| Compound | Space group | Case | Functional | Remark | Result |
|---|---|---|---|---|---|
| gas-phase dissociative attachment (e + HC₃N → CH + NCC⁻) | - | parent molecule: cyanoacetylene | r²SCAN-D4//ωB97X-D3(BJ) | not checked against measurements | minimum energy thermochemically required for the reaction at 0 K 6.24 eV |
| Nb | Im-3m | Ag migration by the vacancy mechanism, path: the lowest for long-range travel, on Nb's site, paired with a vacancy of Nb | RPBE | a rival form or path lies close; the same calculation in PBEsol missed its lab check | minimum eigenvalue of ΔPij = Pij(saddle) − ⟨Pij(ground state)⟩, averaged over orientations, P being the elastic dipole tensor (positive for expansion) -4.6 eV; second-largest eigenvalue of the migration dipole tensor P_sad − ⟨Pgs⟩, ground state averaged over its orientations, positive sign for dilation 4.1 eV; ΔP_max, largest principal elastic dipole of the transition state after subtracting the orientation-averaged ground-state dipole (positive for dilatation of the crystal) 4.1 eV |
| amorphous InGaZnO₄ (a-InGaZnO₄) | - | Zn atom (neighbours O at 1.88, 1.91, 1.98 and 2.06 Å; nearest metal In at 2.92 Å; 2.21 Å from the defect) at interstitial H (charge +1; as a hydroxyl; nearest metals Zn at 2.2 Å, In at 2.5 Å, In at 2.6 Å, Ga at 2.6 Å and In at 2.7 Å) | r²SCAN ΔSCF | not checked against measurements; a learned potential made the glass; without the cell's charged background, about 0.2 eV higher per unit of positive charge | Zn 2p binding energy relative to the average for zinc in the defect-free film 0.53 eV |
| gas-phase reaction La(NMe2)3 → LaH(NMe2)2 + MeN=CH2 | - | - | transition-state theory on ωB97M-V//PBE0-D3(BJ) | not checked against measurements; the saddle lies below the separated products | lg(k∞/s⁻¹) at T = 200 °C -1.2; lg(k∞/s⁻¹) at T = 300 °C 2.5; lg(k∞/s⁻¹) at T = 400 °C 5.0 |
| electron-impact fragmentation of SOCl₂ gas into the cation SOCl⁺ and the atomic anion Cl⁻ | - | - | B2GP-PLYP-D3(BJ)//ωB97X-D3(BJ) | not checked against measurements | minimum energy thermochemically required for the reaction at 0 K 8.09 eV |
| phosphosilicate glass (PSG) with P:Si = 1:8 (Si₃₂P₄O₇₄ model) | - | reaction P-O + NH3 → P-NH2 + H-O of one molecule with one P-O bond, at one 1.58 Å bond picked for a low product, with the attacked P bonded to 4 O, and the leaving O to 1 P and 1 Si at an angle of 147° to the bond | PBE0-D3(BJ) on r²SCAN+rVV10 geometries | not checked against measurements; the glass is a bond-switching model; other bonds change too | insertion energy of the intact molecule from the gas phase to a site beside the bond in the empty glass -0.51 eV |
| bilayer van der Waals heterostructure of HfS₂ on ZrS₂ with parallel AbC AbC stacking | - | sites lettered from the bottom, anions in capitals, strained to a common lattice | r²SCAN+rVV10 | not checked against measurements | E_VBM(Γ) − E_vac (top side) -6.730 eV; contribution of layer 1 from the bottom to the valence band maximum 72 %; contribution of layer 2 from the bottom to the valence band maximum 28 %; M-valley conduction band edge Ec relative to the vacuum level on the upper side -5.305 eV; layer 1 character of the conduction-band minimum (bottom layer = 1) 96 %; layer 2 character of the conduction-band minimum (bottom layer = 1) 4 % |
| NiAl (nickel monoaluminide) | Pm3̄m, No. 221 | pair of off-center substitutional C atoms on Ni sites, CsCl type structure, 108-site supercell, 1.39 Å apart, on lattice sites 2.86 Å apart, sharing 2 host neighbours, one C beside 1 Ni and 4 Al, one C beside 4 Al | RPBE on rescaled r²SCAN geometries | not checked against measurements; the lone C has another site of nearly the same energy; may include binding to the vacancy beside C | Eb (positive if bound) 1.400 eV |
| polar o-Hf₀.₅Zr₀.₅O₂ with 6.25% of the cations replaced by Sc and 1.56% of the O sites left vacant as compensation | - | (001) film at -1% biaxial strain, one quasi-random Hf15Zr15Sc2O63 cell, uniform polarization reversal with oxygen crossing the cation planes, through Pbcm | DFT (LDA) | the same calculation in r2SCAN+rVV10 missed its lab check; real films switch at far lower fields | intrinsic coercive field from the maximum slope of the switching path, forward 20.0 MV/cm; homogeneous-switching coercive field from the path's steepest slope, backward 19.3 MV/cm |
| bare C54-phase TiSi₂(001) | - | Ru atom (bonded to 6 C, and to 2 Si and 2 Ti of the surface) of intact adsorbed RuCp2, coverage 0.64 per nm² | r²SCAN+rVV10 | the thin slab distorts; the surface is metastable, as it has a lower form; partly dissociated, with a bond stretched by over 18% | Δz above the uppermost heavy atom of the adsorbate-free surface 1.8 Å |
| non-crystalline La₂Si₂O₇ | - | reaction La-O + HF → La-F + H-O of one molecule with one La-O bond, at one 2.38 Å bond picked for a low transition state, with the attacked La bonded to 6 O, and the leaving O to 1 Si and 2 La at angles of 105° and 138° to the bond | r²SCAN+rVV10 | this method missed its lab check on reaction energies; a learned potential made the glass; other bonds change too; the search is unsure in glasses with a metal; the molecule falls apart with no barrier; the attacked bond doesn't fully break | reaction free energy (25 °C, 1 bar of each gas) -1.42 eV; reaction free energy (400 °C, 1 bar of each gas) -0.87 eV; reaction free energy (900 °C, 1 bar of each gas) -0.16 eV |
| β-Si3N4 | P63/m | Ag on Si's site, net spin 4 μB at charge +1 and 3 μB at charge 0 | DD-r²SCAN | the spin is unsure; such values missed their lab check | emission FWHM at 0 K for electron capture in charge state +1 0.50 eV |
| gas-phase electron-impact dissociative ionization SiCl₂(OH₂) + e⁻ → Cl⁺ + SiCl(OH₂) + 2e⁻ | - | - | CCSD(T)//ωB97X-D3(BJ) | not checked against measurements | minimum energy thermochemically required for the reaction at 0 K 17.34 eV |
| amorphous multicomponent oxide with In, Ga and Zn cations in a mole ratio of 5:1:3 | - | Zn atom (bonded to 4 O; 3.64 Å from the defect) at an O vacancy holding two H (charge 0; as two H on metals; the missing O was bonded to 3 In and 1 Ga; nearest metals Ga at 1.9 Å, In at 2.3 Å, In at 2.3 Å, In at 2.4 Å and In at 3.5 Å) | DFT (r2SCAN) | such values missed their lab check; a learned potential made the glass | C_Q (e²qQ/h) of ⁶⁷Zn 26.4 MHz; quadrupole asymmetry parameter η 0.62 |
| amorphous multicomponent oxide with In, Ga and Zn cations in a mole ratio of 1:1:4 | - | O atom (bonded to 1 In and 3 Zn at 1.95 to 2.27 Å), defect-free, quenched sample 1 | LAK on r²SCAN geometries | such values missed their lab check; a learned potential made the glass | oxygen-17 quadrupolar coupling C_Q -1.88 MHz |
| HfO2 | Pca21 | C on O's site, charge +1, spin 1/2, on the O site with 4 Hf at a mean 2.18 Å, about C1 symmetry, nucleus: Hf with 7 O at 2.04 to 2.25 Å, 4.52 Å from the atom with the most spin | hybrid DFT (HSE06) | the electron may be partly the host's own; the isotropic part lacks core polarization | A_iso(¹⁷⁷Hf) 12.6 MHz; dipolar ¹⁷⁷Hf hyperfine coupling constant T (A∥ = a_iso + 2T) 1.02 MHz |
| surface step CH₂CCCHCHCH* + O* → CH₂CCCHCHC* + OH* on the (211) face of rhodium | - | - | r²SCAN+rVV10//rev-vdW-DF2 | the same calculation in rev-vdW-DF2 missed its lab check; the slab's lower magnetic state isn't used | barrier height from the separately adsorbed reactants 1.17 eV |
| gas-phase dissociative electron attachment e⁻ + WCl5(NHMe2) → WCl5⁻ + HNMe2 | - | - | ωB97M-V//ωB97X-D3(BJ) | not checked against measurements | minimum energy thermochemically required for the reaction at 0 K -2.21 eV |
| gaseous TaOCl3 | - | name: trichlorooxotantalum | ωB97M-V without VV10//ωB97X-D3(BJ) | not checked against measurements | mean electronic polarisability at zero frequency 12.2 Å^3 |
| Al₂O₃/GaN(0001) | - | Al atom (bonded to 4 O at 1.86 to 2.05 Å; 1.7 Å from the defect's centre; 4.1 Å into the amorphous Al2O3 from the interface at the Ga face (0001) of GaN) at an O vacancy (charge 0; 3.6 Å into the amorphous Al2O3 from the interface at the Ga face (0001) of GaN) in a stack | r²SCAN ΔSCF on HSE06 geometries | atoms' shifts narrowly missed their lab check; one small model of the interface; the glass has partly ordered; the frozen core made Al's shifts 12% off in test molecules | ΔEB(Al 2p) relative to the same atom in the defect-free system -1.01 eV |
| the gas-phase reaction CoMe(CO)4 → Co(CO)4 + Me | - | - | a collision-limit estimate on CCSD(T)//PBE0-D3(BJ) | not checked against measurements; a large T1 diagnostic | log₁₀ of the upper-bound high-pressure-limit rate coefficient in s⁻¹ at 200 °C -1.5; log₁₀ of the upper-bound high-pressure-limit rate coefficient in s⁻¹ at 300 °C 2.0; log₁₀ of the upper-bound high-pressure-limit rate coefficient in s⁻¹ at 400 °C 4.5 |
| gas-phase dissociative electron attachment e⁻ + Al(MeCp) → Al⁻ + MeCp | - | - | B2GP-PLYP-D3(BJ)//ωB97X-D3(BJ) | not checked against measurements | minimum energy thermochemically required for the reaction at 0 K 3.62 eV |
| Al₃YN₄ | Cm, No. 8 | copper replacing yttrium, an ordered alloy, in the growth that favours it most, with chemical potentials relative to the elements of 0 eV for Cu and -2.89 eV for Y | r²SCAN with HSE06 band edges | the host itself is unstable; the chemical potentials are unsure; not checked against measurements | formation energy ΔEf with the Fermi level at the center of the bandgap 1.41 eV |
| α-cristobalite SiO2(101) with 4.9 single silanols per nm² | - | reaction O-SiMe3* + SiH2Cl2 → O-SiH2Cl* + SiMe3Cl (inhibitor's displacement; following O-H* + SiMe3(NMe2) → O-SiMe3* + HNMe2; the grafted Si is bonded to one O of the surface), 1.63 nm² cell | HSE06-D3(BJ)//r²SCAN+rVV10 | not checked against measurements; other bonds change too | overall reaction energy, from separated reactants to separated products 0.10 eV; product-complex energy relative to the separated reactants (products adsorbed, not yet desorbed) -0.35 eV; desorption energy of the volatile product 0.45 eV |
| cyclo-CH₂CH₂CH₂CH₂CH/RhAl(110) (Al/Rh termination) | - | - | r²SCAN+rVV10//rev-vdW-DF2 | the same calculation in rev-vdW-DF2 missed its lab check | formation energy w.r.t. CH₄(g) + H₂(g) 4.22 eV |
| silicon-rich hydrogenated amorphous silicon nitride (SiN:H) with 13% H (modelled as Si52N56H16) | - | reaction Si-Si + H2O → Si-OH + H-Si of one molecule with one Si-Si bond, at one 2.6 Å bond picked for a low transition state, with the attacked Si bonded to 2 N and 2 Si, and the leaving Si to 1 N and 3 Si at angles of 109°, 112° and 126° to the bond, in the product | r²SCAN+rVV10 | the glass is a bond-switching model | Si···Si separation between the attacked centre and the departing atom 3.30 Å; d(Si–O) between the attacked atom and the O from the molecule 1.68 Å; distance of the transferred hydrogen atom from the molecule's oxygen atom 2.17 Å; distance between the leaving-group silicon and the transferring hydrogen 1.48 Å |
| TaF5 | C2/m | - | rev-vdW-DF2 | not checked against measurements; has imaginary modes | ΔHf(298 K) from Ta(s) and F₂(g, 1 bar), harmonic approximation -3.278 eV per atom |
| (2×2) phase of fcc-site O on Ir(111) at 1/4 ML coverage | - | Si atom (bonded to H and 3 C) of intact adsorbed SiHMe3, coverage 0.98 per nm² | RPBE ΔSCF on r²SCAN+rVV10 geometries | not checked against measurements; at best metastable, as a reacted form is lower | core-level Si 2p3/2 binding-energy shift (relative to Si bonded to H and 3 C in gaseous SiHMe3, after adding the adsorbate-free surface's work function) -0.38 eV |
| amorphous In-Zn oxide (In:Zn = 1:3) | - | O atom (bonded to 2 In and 1 Zn; to 2 In and 2 Zn without the defect; 2.44 Å from the defect) at an O vacancy holding two H (charge +2; as one H on metal and a hydroxyl; the missing O was bonded to 2 In and 2 Zn; nearest metals Zn at 1.8 Å, Zn at 2.3 Å, In at 2.5 Å, In at 2.6 Å and Zn at 2.8 Å) | DFT (r2SCAN) | such values missed their lab check; a learned potential made the glass | oxygen-17 quadrupolar coupling C_Q 4.63 MHz; quadrupole asymmetry parameter η 0.44 |
| gaseous IrCp(C2Me2)⁺ | - | doublet, cation of: (2-butyne)(cyclopentadienyl)iridium | ωB97X-D3(BJ) | - | zero-point energy correction 4.697 eV |
| CsCl-type RuSi | Pm-3m | - | r²SCAN + Boltzmann transport | this method missed its lab check | phonon-limited electron mean free path at 295 K, calculated as ρλ divided by the phonon-limited resistivity 41.2 nm; λe (current-weighted, T = 295 K) 46.1 nm |
| Ir(111)/Ta(110)/Ir(111) heterostructure (fcc/bcc/fcc, 2 atomic planes of Ta) | - | listed from the bottom up, matched at 6:5:6 surface cells, strained by up to 0.9%, each crystal's close-packed rows turned from the last one's by 19° then 19°, the two leads twinned | DFT (PBEsol) | the same calculation in r2SCAN missed its lab check; an idealized interface | Wad of the Ta/upper Ir interface 5.85 J/m^2 |